Calculated properties

Q: What does transition-state theory on HSE06-D3(BJ)//r²SCAN+rVV10 give for the reaction [C5H7O2]* + RuCpEt(CO)2 → [C5H7O2]Ru(C5H5)Et(CO)* + CO (RuCpEt(CO)2 = dicarbonyl(cyclopentadienyl)(ethyl)ruthenium) at a full inhibitor layer of acetylacetone (enol) (bound by Hacac + NH2* → C5H7O2* + NH3; 3.4 per nm²) on amorphous Si3N4 with 4.3 NH2 and 4.3 NH per nm² (1.16 nm² cell, gas at 10 Pa) (remark: not checked against measurements; an unconfirmed saddle; its edge-sharing tetrahedra may be unusually reactive; one patch of a glass that a learned potential made; the slab has a lower form; with estimated vibrations)?
A: The log10(net TOF / s⁻¹) at 150 °C, without competing reactions is -24.2, the log10(net TOF / s⁻¹) at 250 °C, without competing reactions is -20.1 and the log10(net TOF / s⁻¹) at 350 °C, without competing reactions is -17.3.

Task: estimate the HSE06-D3//r²SCAN+rVV10 result for NH2 adsorbed on the hydroxylated (-111) surface of monoclinic HfO2 carrying 2.3 terminal OH, 2.3 bridging OH and 2.3 H2O per nm² (molecular adsorption, coverage 0.76 nm⁻²) (remark: not checked against measurements).
Answer: ΔE_ads (negative means binding) -0.94 eV

Task: estimate the rev-vdW-DF2//r²SCAN+rVV10 result for the reaction SiMe3(NMe2) → SiMe3* + NMe2* (SiMe3(NMe2) = (dimethylamino)trimethylsilane) on amorphous MoO3, OH coverage 4.1 nm⁻² (native MoOx model) (supercell area of 1.46 nm²) (remark: r2SCAN+rVV10 missed its lab check on barriers; a lower, reacted state exists; an electron probably moves on adsorption; one patch of a glass that a learned potential made; the adsorbed molecule is an ion).
Answer: activation barrier from the adsorbed state 1.10 eV

Task: estimate the rev-vdW-DF2 + harmonic transition-state theory result for C out-diffusion at the Si-terminated C54-TiSi2(111) surface (axes a < b < c, 1.5 C atoms/nm², from its most stable site 2.15 to 4.3 Å deep to that up to 2.15 Å deep) (remark: not checked against measurements; the clean surface is partly reconstructed).
Answer: base-10 logarithm of the rate constant in s⁻¹ at 200 °C 8.5, base-10 logarithm of the rate constant in s⁻¹ at 300 °C 9.2 and base-10 logarithm of the rate constant in s⁻¹ at 400 °C 9.8

Task: estimate the harmonic transition-state theory on RPBE//rev-vdW-DF2 result for the surface reaction Ru(CO)2(ads) → Ru(CO)(ads) + CO(ads) on Ru(0001) at an initial CO coverage of 7.9 nm⁻² (A = 1.02 nm²) (remark: an adsorbed state may be short-lived; the barrier may be too high, as the path starts above the reactants' lowest state).
Answer: log10 kf(200 °C) in s⁻¹ -1.3, log10 kf(300 °C) in s⁻¹ 1.2, log10 kf(400 °C) in s⁻¹ 2.9 and log10 of the reverse rate coefficient in s⁻¹ per surface site at 300 °C, for unit coverages of the reacting species 9.6

Q: What does scalar-relativistic r²SCAN give for a free pair of neutral beryllium and copper atoms (lowest-lying state found, unrestricted orbitals)?
A: The expectation value of the S² operator with the atoms 0.35 Å apart is 3.75, the expectation value of the S² operator with the atoms 0.4 Å apart is 3.75, the expectation value of the S² operator with the atoms 0.45 Å apart is 3.75, the expectation value of the S² operator with the atoms 0.5 Å apart is 3.75, the expectation value of the S² operator with the atoms 0.6 Å apart is 3.75 and the expectation value of the S² operator with the atoms 0.7 Å apart is 0.76.

Q: What does r2SCAN give for the O-O pair (interstitial O) in Cu (Fm-3m) (108-site supercell)?
A: The O–O distance in the lowest-energy configuration found is 2.54 Å.

Q: What does LC-ωPBE-D3(BJ)/SMD//B3LYP-D4 give for the reaction H3PO4 + Zr(OH)3(OHf(OH)3) → P(O)(OH)2(OHf(OH)3) + Zr(OH)4 in water (1 M in pure H2O, no dissociation, no explicit solvent waters) (remark: checked against only a few measurements)?
A: The ΔrG(25 °C) is -25.5 kJ mol⁻¹.

Task: estimate the r2SCAN result for a C atom occupying an O lattice site next to a Si atom occupying a Hf lattice site in monoclinic hafnium zirconate (Pc) (polar orthorhombic phase, Hf and Zr in alternate (001) planes, charge +4, at a 4-fold site of O, C1 symmetry, local vibrational mode: the 5th highest of 5) (remark: may lie within the host's longitudinal optical band).
Answer: kinetic energy distribution (KED) fraction for the Si atom in the defect 0.04 and squared amplitude of the normalised mass-weighted eigenvector on one O atom at a distance of 1.85 Å from the defect Si 0.03

Q: What does PBE0-D3(BJ)//ωB97X-D3(BJ) give for vapor-phase GeF4(NH3) splitting into neutral GeF4 and NH3 fragments (remark: not checked against measurements)?
A: The BDE(0 K) is 0.73 eV.

Task: estimate the optB88-vdW//rev-vdW-DF2 result for the dissociation of adsorbed CH3OH into adsorbed CH2OH and H on Co(0001) (remark: not checked against measurements).
Answer: reaction energy with each species adsorbed separately 0.16 eV

Q: What does DD-PBE0 + transition-state theory with r²SCAN prefactors give for interstitial hydrogen in amorphous indium gallium zinc oxide (In:Ga:Zn = 1:1:2) (sample #2, 162 atoms) (remark: a learned potential made the glass; the activation energy is too high, to judge by measurements)?
A: The Ea of defect diffusion in charge state +1, 100–400 °C is 1.04 eV and the log₁₀(D₀ / cm² s⁻¹) for charge state +1, 100–400 °C is -2.8.

Task: estimate the transition-state theory on ωB97M-V//r²SCAN+rVV10 result for the reaction [C2H3O2]* + WF6 → F* + [C2H3O2]WF5* at a full inhibitor layer of acetic acid (bound by AcOH + OH* → C2H3O2* + H2O; 5.4 per nm²), less one molecule per cell, on amorphous Al2O3 surface bearing 7.2 OH groups per nm² (surface cell area 1.11 nm², p = 10 Pa) (remark: not checked against measurements; one patch of a glass that a learned potential made; the product can fall back, so it assumes a further step that takes 1 s; the reference layer relaxed to a lower form; the slab has a lower form; with estimated vibrations).
Answer: log10(net TOF / s⁻¹) at 250 °C, without competing reactions -13.7, log10(net TOF / s⁻¹) at 400 °C, without competing reactions -13.6 and log10(net TOF / s⁻¹) at 550 °C, without competing reactions -13.5

Task: estimate the r²SCAN on r²SCAN+rVV10 geometries result for a surface O atom (bonded to Si, and to Ta of the adsorbate; 0.3 Å below the adsorbate-free surface's top heavy atom) beside the adsorbed product of the step O-TaCl4* + H2O → O-TaCl3(OH)* + HCl (earlier: TaCl5 binds at O-H and loses Cl as HCl) on hydroxylated α-cristobalite SiO2(101) (single silanols, 4.9 OH/nm²) (adsorbed at an areal density of 0.61/nm²) (remark: the product may have lower forms).
Answer: Q_Bader of O (ground state) -1.35 e and Bader charge on O in the core-hole state, including the charge of the hole -0.81 e

Q: What does HISS + transition-state theory with a kT/h prefactor give for a regular Si-O bond near the interface of SiO2 on the polar faces of GaN (1.3 Å into the amorphous SiO2 from interface 1, the Ga face, (0001), of GaN against SiO2, total charge 0, reaction: Si-O + H2O → Si-OH + H-O) (remark: one path at one site in one model; an end point may not be fully relaxed; more than one step, with one saddle converged; not checked against measurements)?
A: The decadic logarithm of the forward rate constant in 1/s, corrected for zero-point energy, at 125 °C is -15.2 and the decadic logarithm of the forward rate constant in 1/s, corrected for zero-point energy, at 400 °C is -3.5.

Q: What does RPBE give for 2-atom Mo nucleus on a Ti(0001) substrate (lowest-energy structure found, unreacted with the surface) (remark: the same calculation in r2SCAN+rVV10 missed its lab check; the slab's magnetism may be an artefact)?
A: The energy per atom to break the cluster up completely into isolated adatoms on the surface is 0.38 eV, the E_(N−1) + E1 − EN (adsorbed clusters and isolated adatom) is 0.77 eV, the E/atom above the bulk metal is 1.08 eV and the average energy per atom needed to remove all atoms of the cluster from the surface to vacuum as free atoms is 4.57 eV.

Task: estimate the r2SCAN result for the F_O defect in melt-quenched amorphous InGaZnO4 (quench rate: 3 K/ps) (fluorine incorporated as fluoride, bridging zinc (2.07 Å) and indium (2.16 Å), defect charge +1) (remark: a learned potential made the glass).
Answer: highest harmonic frequency from a partial Hessian of the defect atoms only 328 cm-1 and Bader charge on that F atom -0.79 e

Q: What does LAK on r²SCAN geometries give for a Ga atom (with a share of the trapped electrons; neighbours O at 1.86, 1.87 and 1.96 Å; nearest metal Zn at 2.47 Å; 4.33 Å from the defect) at an O vacancy holding one H (charge -1; as H on metal; the missing O was bonded to 2 In and 2 Zn; nearest metals Zn at 2.0 Å, In at 2.1 Å, In at 2.3 Å, Zn at 2.4 Å and Ga at 2.7 Å) in a-In–Ga–Zn–O with cation ratio In:Ga:Zn = 2:1:2 (remark: such values missed their lab check; a learned potential made the glass; it may ionize in a larger cell; metals trap two of the electrons, and in HSE06 such forms are almost never as stable as charge +1)?
A: The C_Q(⁷¹Ga) is -28.4 MHz and the η (EFG) is 0.68.

Task: estimate the HSE06 + Boltzmann transport with a constant relaxation time result for Heusler Ag2InLi (Fm-3m) (geometry optimized at the r²SCAN level) (remark: the same calculation in r2SCAN missed its lab check on Hall coefficients for a constant mean free path).
Answer: ordinary Hall coefficient R0 in the weak-field limit at 295 K (negative for electron-like carriers) 0.623 ×10⁻¹⁰ m³/C

Q: What does ωB97M-V on a saddle from the learned potential OrbMol-v2 give for the gas-phase addition RuOF4 + BH3 → RuH(BH2O)F4 (remark: not checked against measurements; DFT didn't confirm this saddle)?
A: The relative electronic energy of the singlet TS for step 1 of 2 (separated reactants taken as zero) is 20.1 kJ mol⁻¹ and the relative electronic energy of the singlet TS for step 2 of 2 (separated reactants taken as zero) is -8.2 kJ mol⁻¹.

Q: What does PBEsol give for the band of the Si-H stretch of SiH bonded to three Si (one mode per cell) at the reacting site after the step SiH2Cl2(g) → SiHCl2* + H* (at the two atoms of one dimer (bare Si and bare Si)) on bare silicon (001) surface with a 2×1 reconstruction (simulation cell of 2.4 nm²) (remark: not checked against measurements; the product may have lower forms)?
A: The integrated IR absorption intensity per cell, polarised along the surface normal is 6.7 km/mol.

Q: What does binary-encounter-Bethe (BEB) theory on Hartree-Fock orbitals with an ωB97M-V threshold give for gaseous AgCl(PH3) (name: chloro(phosphine)silver) (remark: not checked against measurements; Hartree-Fock's electronic state may differ from DFT's)?
A: The total electron-impact ionization cross section at 10 eV is 0.196 Å², the total electron-impact ionization cross section at 12 eV is 1.11 Å², the total electron-impact ionization cross section at 15 eV is 2.66 Å², the total electron-impact ionization cross section at 20 eV is 5.51 Å², the total electron-impact ionization cross section at 30 eV is 9.37 Å² and the total electron-impact ionization cross section at 50 eV is 12.4 Å².

Q: What does PBEsol give for HfO2 in the non-polar Pbcn phase with Mo substituting on 12.5% of cation sites and cation vacancies on 6.25% of cation sites compensating the charge (relaxed lattice parameters and positions (zero stress), one Hf26Mo4O64 SQS, no configurational averaging) (remark: not checked against measurements)?
A: The shortest lattice parameter of the pseudocubic cell is 4.868 Å, the intermediate axis length of the pseudocubic unit cell is 5.188 Å and the largest pseudocubic lattice parameter is 5.718 Å.

Task: estimate the r2SCAN result for Ce-substituted Hf0.5Zr0.5O2 (monoclinic, P21/c) with a Ce cation fraction of 12.5% (epitaxially strained to the (001) plane of the polar phase at -2% biaxial strain, in its own lowest-energy orientation, single Hf14Zr14Ce4O64 SQS) (remark: not checked against measurements; the monoclinic phase is strongly distorted).
Answer: shortest lattice parameter of the pseudocubic cell 5.003 Å, intermediate axis length of the pseudocubic unit cell 5.199 Å and largest pseudocubic lattice parameter 5.470 Å

Q: What does PBE0-D3(BJ)//ωB97X-D3(BJ) give for the gas-phase dissociative ionization e⁻ + BMe2(NCO) → BMe(NCO) + CH3⁺ + 2 e⁻ (remark: not checked against measurements)?
A: The thermodynamic threshold (T = 0 K) is 14.23 eV.

Q: What does HSE06 give for oxygen vacancy defect in an amorphous Al2O3 capacitor with top and bottom Mo(110) electrodes (3.7 angstrom from the electrode's outer atomic plane at interface no. 1, inside non-crystalline Al2O3, bonding partners 3 Al, 8.9×10¹³ per square centimetre) (remark: one site in one model; includes a wider rearrangement of the stack; not checked against measurements)?
A: The E^f at EF of the metal electrode, vs. O2 molecules is 6.52 eV, the scavenging energy for moving this site's O to an interstitial site inside the electrode (negative = favourable) is 6.11 eV and the ΔE_seg of O from this site to the nearer interface (negative = favourable) is 2.37 eV.

Task: estimate the PBEsol on HSE06 geometries result for a P atom occupying an O lattice site in magnesium monoxide (charge +2, spin 1/2, about C2 symmetry, nucleus: O with 6 Mg at 1.94 to 2.14 Å, 3.15 Å from the atom with the most spin, mean of 2 alike) (remark: this charge is never the stable one).
Answer: ¹⁷O isotropic hyperfine coupling constant 1.30 MHz, ¹⁷O dipolar hyperfine coupling T (A∥ = a_iso + 2T) 0.03 MHz, ¹⁷O NQCC 1.14 MHz and atomic spin population (Voronoi partitioning) -0.002 electrons

Q: What does r2SCAN give for an O atom (bonded to 2 In and 2 Zn; 3.09 Å from the defect) at an O vacancy (charge +2; the missing O was bonded to 3 In; nearest metals In at 1.9 Å, In at 2.1 Å, In at 2.6 Å, Zn at 2.9 Å and Zn at 3.3 Å) in amorphous indium zinc oxide with an atomic In:Zn ratio of 1:1 (remark: not checked against measurements; a learned potential made the glass; without the cell's charged background, about 0.2 eV higher per unit of positive charge; with the core hole its sign may differ)?
A: The O 1s BE shift (initial state only) vs. mean O BE of the defect-free film is 0.36 eV and the initial-state contribution to the O 1s binding energy shift, referenced to the same atom with no defect present is 0.12 eV.

Task: estimate the HSE06 ΔSCF result for an O atom (bonded to 1 Si at 1.62 Å and 2 In at 2.25 to 2.32 Å; 4.1 Å from the defect's centre; 0.5 Å into the amorphous InGaZnO4 from the interface) at an O vacancy with added H (charge +1; 2.8 Å into the amorphous SiO2 from the interface) in a stack of amorphous SiO2 on amorphous InGaZnO4 (model 2) (remark: atoms' shifts narrowly missed their lab check; one small model of the interface; atoms move off their sites).
Answer: oxygen 1s binding energy minus its average over the interior of the amorphous InGaZnO4 lacking the defect 1.09 eV

Task: estimate the r²SCAN+rVV10 result for a free-standing (001) film of 2 cation layers cut from polar orthorhombic (Pca21) ZrO2 (polar axis c, 1×2 cell, with 1 × (O²⁻ added on the positive face and O²⁻ taken off on the negative face) per 53 Å² cell, faces named by its polarization as cut) (remark: not checked against measurements; the film left that phase as it relaxed, and what it became depends on the search; rough, as the bare film leaves this phase).
Answer: reaction energy per pair of charges placed on the surfaces, relative to the clean slab (negative if favourable) 0.337 eV

Task: estimate the r²SCAN ΔSCF on r²SCAN+rVV10 geometries result for a C atom (in C8H12Pt; bonded to 2 H and Pt, and to Ru of the surface) of reacted Pt(MeCp)Me3 (split into C8H12Pt (on Al and Ru), CH3 (on Al and Ru) and H (on Ru)) on bare RuAl(110) (coverage 1.00 per nm²) (remark: not checked against measurements; other products may be lower).
Answer: C 1s photoemission binding-energy shift ΔEb from the C site bonded to 3 H and Pt in the gas-phase MeCpPtMe3 precursor, corrected by adding the surface's pre-adsorption work function -1.14 eV, initial-state part of the C 1s shift (relative to C bonded to 3 H and Pt in gaseous Pt(MeCp)Me3, after adding the adsorbate-free surface's work function) 1.84 eV and final-state (screening) part of the C 1s shift (relative to C bonded to 3 H and Pt in gaseous Pt(MeCp)Me3, after adding the adsorbate-free surface's work function) -2.98 eV

Task: estimate the optB88-vdW//rev-vdW-DF2 result for the dissociation of adsorbed CO2 into adsorbed CO and O on O-precovered Ir(111) (5.8 O atoms per nm²) (A = 1.03 nm²) (remark: not checked against measurements).
Answer: reaction energy with each species adsorbed separately -0.18 eV